At the DFT (PBEsol) level, a (11-20)-oriented surface of barium silicide (BaSi2) in P6/mmm, no. 191 (6.1 Å film) shows a ⟨d_NN⟩ of 2.741 Å, a separation of the film's two opposite outermost atomic planes of 4.770 Å and a minimum distance between any two atoms of 2.390 Å.
At the DFT (PBE) level, a (100)-oriented orthorhombic nickel monogermanide surface in Pnma, no. 62 (5.4 Å film) shows a ⟨d_NN⟩ of 2.358 Å, a separation of the film's two opposite outermost atomic planes of 4.813 Å and a minimum distance between any two atoms of 2.317 Å.
At the DFT (PBEsol) level, a (10-10)-oriented wurtzite cadmium(II) selenide surface (11.2 Å film) shows a ⟨d_NN⟩ of 2.582 Å, a separation of the film's two opposite outermost atomic planes of 9.194 Å and a minimum distance between any two atoms of 2.517 Å.
At the DFT (PBEsol) level, a (11-20)-oriented NbGaC2 surface in P-3m1, no. 164 (3.5 Å film) shows a ⟨d_NN⟩ of 1.996 Å, a separation of the film's two opposite outermost atomic planes of 1.935 Å and a minimum distance between any two atoms of 1.989 Å.
According to DFT-LDA, a (10-10) surface slab of gallium monoarsenide (GaAs) (about 10 Å thick, with N for the outermost As) has a ⟨d_NN⟩ of 2.178 Å, a vertical distance between the top and bottom atoms of 6.532 Å and a separation between a replacement atom and the closest atom in the rest of the thin film of 1.831 Å.
According to PBE+D3(BJ), a two-dimensional structure of HfSeTe in P3m1, no. 156 (3 layers) has a ⟨d_NN⟩ of 2.737 Å, a vertical distance between the top and bottom atoms of 16.15 Å and a mean spacing of neighbouring layers of 6.382 Å.
According to rev-vdW-DF2, a two-dimensional structure of orthorhombic diantimony triselenide (2 layers) has a ⟨d_NN⟩ of 2.686 Å, a vertical distance between the top and bottom atoms of 11.35 Å and a mean spacing of neighbouring layers of 6.054 Å.
According to DFT (PBEsol), a (001)-oriented B31 nickel monosilicide surface (8.3 Å film) has a ⟨d_NN⟩ of 2.251 Å, a separation of the film's two opposite outermost atomic planes of 6.710 Å and a minimum distance between any two atoms of 2.211 Å.
At the DFT (PBEsol) level, a (001)-oriented rutile-type iridium(IV) oxide surface (6.3 Å film) shows a ⟨d_NN⟩ of 1.909 Å, a separation of the film's two opposite outermost atomic planes of 4.822 Å and a minimum distance between any two atoms of 1.885 Å.
According to r2SCAN meta-GGA, a (010)-oriented ThWB4 surface in Cmmm, no. 65 (14.4 Å film) has a ⟨d_NN⟩ of 2.049 Å, a separation of the film's two opposite outermost atomic planes of 13.51 Å and a minimum distance between any two atoms of 1.737 Å.
At the DFT (PBE) level, a (110)-oriented L10 AuCu surface in P4/mmm, no. 123 (4.0 Å film) shows a ⟨d_NN⟩ of 2.639 Å, a separation of the film's two opposite outermost atomic planes of 2.118 Å and a minimum distance between any two atoms of 2.614 Å.
According to DFT (PBEsol), a (110)-oriented BiNbTe4 surface in Imma, no. 74 (5.7 Å film) has a ⟨d_NN⟩ of 2.701 Å, a separation of the film's two opposite outermost atomic planes of 3.498 Å and a minimum distance between any two atoms of 2.623 Å.
According to DFT (PBEsol), a (001)-oriented Mg2ZnSi2 surface in P2/c, no. 13 (6.7 Å film) has a ⟨d_NN⟩ of 2.574 Å, a separation of the film's two opposite outermost atomic planes of 5.840 Å and a minimum distance between any two atoms of 2.467 Å.
At the DFT (PBE) level, a (110)-oriented FeNi2 surface in I4/mmm, no. 139 (3.6 Å film) shows a ⟨d_NN⟩ of 2.420 Å, a separation of the film's two opposite outermost atomic planes of 1.790 Å and a minimum distance between any two atoms of 2.405 Å.
According to DFT (PBEsol), a (0001)-oriented Na3As-type trisodium antimonide surface (14.2 Å film) has a ⟨d_NN⟩ of 3.089 Å, a separation of the film's two opposite outermost atomic planes of 12.36 Å and a minimum distance between any two atoms of 3.065 Å.
At the r2SCAN meta-GGA level, a (010)-oriented Al3Ga3As4Sb2 surface in Cm, no. 8 (6.3 Å film) shows a ⟨d_NN⟩ of 2.484 Å, a separation of the film's two opposite outermost atomic planes of 4.562 Å and a minimum distance between any two atoms of 2.444 Å.
According to DFT (PBE), a (11-20)-oriented ordered PbSe0.5Te0.5 surface in R-3m, no. 166 (9.0 Å film) has a ⟨d_NN⟩ of 2.939 Å, a separation of the film's two opposite outermost atomic planes of 7.155 Å and a minimum distance between any two atoms of 2.884 Å.
At the DFT (PBEsol) level, the (11-20) surface of Si5CGe4 in R3m (3.8 Å film) shows a ⟨d_NN⟩ of 2.193 Å, a separation of the film's two opposite outermost atomic planes of 2.749 Å and a minimum distance between any two atoms of 1.830 Å.
At the DFT (PBE) level, a (0001)-oriented α-elemental thallium surface (5.6 Å film) shows a ⟨d_NN⟩ of 3.573 Å, a separation of the film's two opposite outermost atomic planes of 2.899 Å and a minimum distance between any two atoms of 3.573 Å.
According to DFT-LDA, the (010) surface of GeSc2SeTe3 in Imm2 (8.6 Å film) has a ⟨d_NN⟩ of 2.670 Å, a separation of the film's two opposite outermost atomic planes of 6.123 Å and a minimum distance between any two atoms of 2.535 Å.
According to DFT (PBE), a (10-11)-oriented BaAg2S2 surface in P-3m1, no. 164 (13.5 Å film) has a ⟨d_NN⟩ of 2.649 Å, a separation of the film's two opposite outermost atomic planes of 13.48 Å and a minimum distance between any two atoms of 2.347 Å.
At the DFT (PBEsol) level, the (001) surface of rock-salt LuS in Fm-3m (15.9 Å film) shows a ⟨d_NN⟩ of 2.589 Å, a separation of the film's two opposite outermost atomic planes of 13.64 Å and a minimum distance between any two atoms of 2.493 Å.
According to DFT (PBEsol), a (001) film of Mg2Zn (about 14 Å thick, with In for the outermost Mg) has a ⟨d_NN⟩ of 2.767 Å, a vertical distance between the top and bottom atoms of 12.16 Å and a separation between a replacement atom and the closest atom in the rest of the thin film of 2.943 Å.
At the r2SCAN meta-GGA level, the (001) surface of α-PbF2 in Pnma (15.3 Å film) shows a ⟨d_NN⟩ of 2.397 Å, a separation of the film's two opposite outermost atomic planes of 13.55 Å and a minimum distance between any two atoms of 2.269 Å.
At the PBE+D3(BJ) level, a two-dimensional structure of AsSbI6 in R3, no. 146 (1 layer) shows a ⟨d_NN⟩ of 2.897 Å, a vertical distance between the top and bottom atoms of 3.452 Å and a unit-cell parameter a of 7.264 Å.
At the DFT (PBEsol) level, the (10-10) surface of NiFe in R-3m (5.7 Å film) shows a ⟨d_NN⟩ of 2.413 Å, a separation of the film's two opposite outermost atomic planes of 4.830 Å and a minimum distance between any two atoms of 2.392 Å.
According to DFT (PBEsol), a (10-11)-oriented Ni3Au2 surface in R-3m, no. 166 (9.4 Å film) has a ⟨d_NN⟩ of 2.468 Å, a separation of the film's two opposite outermost atomic planes of 8.917 Å and a minimum distance between any two atoms of 2.303 Å.
According to DFT (PBEsol), a (100)-oriented La2Ni2In surface in P4/mbm, no. 127 (3.8 Å film) has a ⟨d_NN⟩ of 2.500 Å, a separation of the film's two opposite outermost atomic planes of 2.983 Å and a minimum distance between any two atoms of 2.417 Å.
At the DFT (PBEsol) level, a (0001)-oriented TaGeSi surface in P3212, no. 153 (11.1 Å film) shows a ⟨d_NN⟩ of 2.590 Å, a separation of the film's two opposite outermost atomic planes of 9.318 Å and a minimum distance between any two atoms of 2.521 Å.
At the DFT (PBE) level, a (010)-oriented beta-zirconium monosilicide surface in Cmcm, no. 63 (19.9 Å film) shows a ⟨d_NN⟩ of 2.639 Å, a separation of the film's two opposite outermost atomic planes of 17.46 Å and a minimum distance between any two atoms of 2.457 Å.
At the DFT (PBE) level, a (001)-oriented rock-salt scandium monophosphide surface (10.6 Å film) shows a ⟨d_NN⟩ of 2.617 Å, a separation of the film's two opposite outermost atomic planes of 8.132 Å and a minimum distance between any two atoms of 2.575 Å.
At the DFT (PBE) level, a (100)-oriented Pb3S2Se surface in Imm2, no. 44 (8.6 Å film) shows a ⟨d_NN⟩ of 2.816 Å, a separation of the film's two opposite outermost atomic planes of 6.905 Å and a minimum distance between any two atoms of 2.779 Å.